crystal, space group, theory, ΔHf [eV/atom]
La2Au4GeSi3, P-4m2, r²SCAN, -0.66
Zr5Ge4, P63/mcm, r²SCAN, -0.89
strontium nickel zinc nitride (Sr2NiZnN), P4/mmm, r²SCAN, -0.38
YAg8Al4 intermetallic, I4/mmm, r²SCAN, -0.21